First-principles data

Task: estimate the PET-OMat-S (machine-learned potential) result for HfTiCu (space group P4/mmm).
Answer: volume per atom 17.1 Å3/atom

Q: What does SevenNet-0 (machine-learned potential) give for orthorhombic Ge1 Hf1 Mo1 (space group Pnma)?
A: The volume per atom is 17.4 Å3/atom.

Q: What does PET-OMAD-S (machine-learned potential) give for tetragonal C1 Si7 (space group P-4m2) (under biaxial strain of -1.6% in the (110) plane)?
A: The volume per atom is 16.9 Å3/atom.

Task: estimate the CHGNet 0.3.0 (machine-learned potential) result for BaSi6N8O (space group Imm2) (-3.6% biaxial strain in the (001) plane).
Answer: volume per atom 11.6 Å3/atom